Computed values

Task: estimate the rigid-ion Morse (force field) result for MgZn3O4 (space group Pm, no. 6).
Answer: volume 11.7 Å³/atom

Task: estimate the MACE-MPA-0 (machine-learned potential) result for Ge2Si (space group I-4m2, no. 119).
Answer: volume 22.2 Å³/atom